Calculated properties

According to G0W0 with spin-orbit coupling, Rb₂TlSbO₃ [P2₁3, #198] has a theoretical band gap of 3.26 eV.

At the r²SCAN0 level, NaCa₆GdF₁₆ [P6̄m2, #187] shows a theoretical band gap of 9.65 eV.

At the r2SCAN meta-GGA level, KGd₂H₂S₂ [R3̄m, #166] shows a theoretical band gap of 0.00 eV.

At the HSE06 hybrid DFT level, Ba₁₂Zr₉Mo₂O₃₆ [R3̄m, #166] shows a theoretical band gap of 3.72 eV.

At the HSE06 hybrid DFT level, Mg2ZnO3 [C2/m] shows a theoretical band gap of 4.97 eV.

According to HSE06 hybrid DFT, Ba₂CO₄ [Pnma, #62] has a theoretical band gap of 6.06 eV.

According to HSE06 hybrid DFT, Lu₁₄Si₁₄O₄₇ [P1, #1] has a theoretical band gap of 3.18 eV.

At the HSE06 hybrid DFT level, GeSi₃ [P4̄m2, #115] shows a theoretical band gap of 0.91 eV.

At the r2SCAN meta-GGA level, sodium orthotantalate [Pmn2₁, #31] shows a theoretical band gap of 4.54 eV.

According to HSE06 hybrid DFT, Mg₂₅Al₂O₂₈ [C2/m, #12] has a theoretical band gap of 5.86 eV.

According to r2SCAN meta-GGA, Ni16Ag6As7 [Fm-3m] has a theoretical band gap of 0.00 eV.

According to HSE06 hybrid DFT, Zn2Pt3O8 [P4332] has a theoretical band gap of 2.47 eV.

At the HSE06 hybrid DFT level, BaPbTe₂ [R3̄m, #166] shows a theoretical band gap of 2.23 eV.

At the an optimally tuned hybrid level, cubic pyrochlore terbium pyrogermanate (remark: 4f levels left out) shows a theoretical band gap of 5.93 eV.

At the r²SCAN+rVV10 level, NiIrGe₂ [P2₁/m, #11] shows a theoretical band gap of 0.00 eV.

At the HSE06 hybrid DFT level, Ba₂GaNbO₆ [P6₃/mmc, #194] shows a theoretical band gap of 3.41 eV.